Simulation summary

According to HSE06, an O atom (bonded to 2 Si at 1.61 to 1.68 Å with an angle of 131°; 3.1 Å from the defect's centre; 1.5 Å into the amorphous SiO2 from the interface) at a Si dangling bond (backed by three Si, a centre of the Pb family) (charge -1; 0.7 Å into the Si from the interface) in a stack of SiO2/Si(001) (biaxial strain: 1.5%, compressive) (remark: one small model of the interface) has an intrinsic-atomic-orbital (IAO) charge of O (ground state) of -0.91 e. According to HSE06, an O atom (bonded to 2 Al at 1.87 to 1.92 Å and 2 Hf at 2.17 to 2.21 Å; 0.4 Å into the orthorhombic HfO2 from the interface) in a stack of orthorhombic HfO2(100) film on an amorphous Al2O3 substrate (remark: one small model of the interface) has an intrinsic-atomic-orbital (IAO) charge of O (ground state) of -0.82 e.